* trigonal Al3Cu2 (space group P-3m1), isolated [2-1-10] wire in vacuum, 1.16 nm in diameter,, 30 atoms per repeat, as Al18Cu12: PBEsol on rescaled r2SCAN geometries (remark: not checked against measurements) per-atom excess energy E_exc vs. bulk (0 K) 0.502 eV atom⁻¹, surface excess energy based on nominal area at 0 K 1.61 J/m2
* thermal ALD of Mo on Mo(110) from MoCp2Cl2, then CH3CH2I, then H2, doses: 10 Pa for 2 s then 100 Pa for 10 s then 100 Pa for 10 s, with 5 s purges: a mean-field microkinetic model on r2SCAN+rVV10//rev-vdW-DF2 (worse than guessing on published processes) (remark: this model missed its lab check; the precursor already loosens a ligand as it lands; the model has no sink for the precursor's carbon, so any that stays limits growth; no growth of Mo, with solid C favoured; that may be false, as this functional puts deposition too far uphill) net Mo deposition per ALD cycle at 100 °C 0.00 atoms/nm²
* clean NiAl(110), ordered monolayer of the phosphonic acid C11H25O3P (R-PO(OH)2 → RPO3H* + ½ H2, R = undecyl), 4.33 molecules per nm², 1 per cell: r2SCAN+rVV10 on rev-vdW-DF2 geometries (remark: not checked against measurements) grafting energy per molecule from the vapour onto the ungrafted surface (favourable when negative) -3.24 eV, substrate workfunction (WF) before SAM deposition 4.90 eV
* LiF (100), ligand transfer F* + In(CH3)3 → CH3* + InF(CH3)2, which hands CH3 to a top Li atom (originally bonded to 5 F), 1.18 nm² cell: ωB97M-V//r2SCAN+rVV10 (remark: r2SCAN+rVV10 missed its lab check on barriers; no saddle was found; the ligand ends on another atom) reaction barrier with respect to the adsorbed reactant 3.05 eV